Calculated properties

tetragonal YBaCuFeO5 in P4mm, No. 99, (001) in-plane biaxial strain of +2.4%, no out-of-plane cell relaxation | PBEsol | D(E) averaged from about 0.2 eV below to about 0.2 eV above EF: 0.236 states/eV per atom | spin polarization P close to the Fermi level: 7.19 % | maximum local spin moment: 3.528 μB | E_strain: 17.53 meV atom⁻¹ | mean in-plane stress (negative in compression): 9.249 GPa
Cu3TeS3Cl in R3m, +3% biaxial strain in the (0001) plane, other dimensions held | PBEsol | E_strain: 13.59 meV atom⁻¹ | mean in-plane stress (negative in compression): 3.707 GPa